OH-terminated amorphous SiO<sub>2</sub> (4.1 OH nm⁻²), band of the N-C stretch of CH2 bonded to C and N (mixed with the N-C stretch of CH3 bonded to N; C-C stretch of CH3 bonded to C; the 2nd highest in wavenumber of 3 such; one mode per cell) at the reacting site before the step O-H* + O-Hf(NEtMe)3* → (O)2Hf(NEtMe)2* + HNEtMe (earlier: Hf(NEtMe)4 binds at O-H and loses NEtMe as HNEtMe), simulation cell of 1.5 nm²
functional: r2SCAN+rVV10
remark: such values missed their lab check in r2SCAN+rVV10; one small patch, and a learned potential made the glass
harmonic frequency ω: 1129 cm⁻¹